First-principles data

The reaction O-H* + SiMe3(NHSiMe3) → O-SiMe3* + SiMe3(NH2) (first ligand exchange) on SiO2(101) surface (α-cristobalite) bearing 4.9 OH/nm² as single silanols (1.63 nm² cell) was studied in ωB97M-V//r2SCAN+rVV10 with a CCSD(T) cluster correction (remark: r2SCAN+rVV10 missed its lab check on barriers), where its activation energy from the adsorbed state equals 0.82 eV, its ΔE‡ measured from the infinitely separated reactants equals -0.09 eV, its energy barrier of the reverse surface reaction, from adsorbed products equals 1.21 eV and its overall energy barrier including desorption (largest rise from any state to a later one) equals 0.82 eV. The reaction SiCl2(g) + H* → SiHCl2* (insertion in a surface bond) at a surface Si atom on H-covered Si(110) (1.25 nm² cell) was studied in ωB97M-V//r2SCAN+rVV10 with a CCSD(T) cluster correction (remark: not checked against measurements), where its activation energy from the adsorbed state equals 0.72 eV, its ΔE‡ measured from the infinitely separated reactants equals 0.35 eV, its reverse activation energy equals 2.17 eV and its maximum uphill energy along the reaction pathway, from any state to any later one equals 0.72 eV. The etch step *MoI + *I → MoI2(g) (the Mo is an adatom, and takes I from the terrace) on Mo(110) with 3.6×10¹⁴ cm⁻² I adsorbed on the terrace (1.12 nm² cell) was studied in RPBE//r2SCAN+rVV10 (remark: not checked against measurements; other bonds change too), where its activation energy equals 0.26 eV and its transition-state energy relative to the adsorbed products equals 0.25 eV. Within HSE06-D3(BJ)//r2SCAN+rVV10, the reaction N-H* + MoCl5 → N-MoCl4* + HCl at a full inhibitor layer of 2,2,6,6-tetramethyl-3,5-heptanedione (enol) (bound by Hthd + NH2* → C11H19O2* + NH3; 1.7 per nm²) on a-Si3N4 with an areal density of 4.3 per nm² for NH2 and 4.3 per nm² for NH (1.16 nm² cell) (remark: not checked against measurements; a higher saddle may lie on the way; from a constrained structure, not a true saddle; its edge-sharing tetrahedra may be unusually reactive; its electronic state is in doubt; one patch of a glass that a learned potential made; the slab has a lower form) is found to have an activation barrier from the adsorbed state of 1.52 eV.